Computed values

With GGA-PBEsol, we obtain for a (100)-oriented ordered W0.5Mo0.5 surface (space group Cmmm, no. 65) (9.5 Å film) a density of states N(E) averaged over approximately E_F ± 0.2 eV of 1.028 states/eV per atom.
Calculations on B substituting for Zn in ZnSb2O4 (space group P42/mbc) (1 in 4) with r²SCAN yield a calculated largest gap near E_F of 2.181 eV and a calculated HOMO-LUMO energy gap ΔE_HL of 0.000 eV.
Calculations on a 2D slab of SnPS3 with GGA-PBE yield an EA of 4.20 eV.
Calculations on a (100) slab of palladium platinum sulfide (PdPtS2) (about 9 Å thick ({101} on the underlying tetragonal axes), with Te for the outermost S) with r²SCAN yield an E_vac − E_F of 4.84 eV.